We ran TPSS on Pt2GaSb in Pmn21 (+2.4% biaxial strain in the (001) plane, other dimensions held) and found that its density of states within about 0.2 eV of the Fermi energy is 0.272 states/eV per atom.
When monoclinic ordered Ta1.5Nb1.5CN2 in Cm (at 5 GPa) is calculated with PBE, the computed E_g is 0.0 eV.
When orthorhombic PtFe3B4 in Imm2 is calculated with PBEsol, the density of states within about 0.2 eV of the Fermi energy is 0.614 states/eV per atom, the near-E_F spin polarization is -60.88 % and the largest on-site spin moment is 1.276 Bohr magnetons.
When cubic IrMgPb2O6 in Fm-3m is calculated with PBE, the V/N is 13 Å^3/atom.
When trigonal Si8C7Ge in P3m1 (at 1 GPa) is calculated with rev-vdW-DF2, the lattice parameter a is 3.061 Å, the c is 23.31 Å, the theoretical density is 3.348 g cm⁻³, the mean nearest-neighbour distance is 1.919 Å, the shortest center-to-vertex distance in the Ge coordination polyhedron is 2.497 Å and the longest center-to-vertex distance in the Ge coordination polyhedron is 2.497 Å.
We ran PBE on Pd5AgSn2 in Amm2 (at 5 GPa) and found that its density of states within about 0.2 eV of the Fermi energy is 0.360 states/eV per atom.
We ran r2SCAN on a sheet of ZrSeTe (-3% biaxial strain in its plane) and found that its density of states within about 0.2 eV of the Fermi energy is 0.213 states/eV per atom, its energy relative to the unstrained structure is 19.31 meV/atom and its average in-plane stress (tensile positive) is -2.230 N/m.
When monoclinic WSnS5 in C2 (+1.5% shear strain between [010] and [100]) is calculated with PBE (remark: doubtful: the cells may differ in a second way, such as a distortion that only some of them made, so their differences needn't come from the stated change), the computed direct gap E_g,dir is 0.600 eV.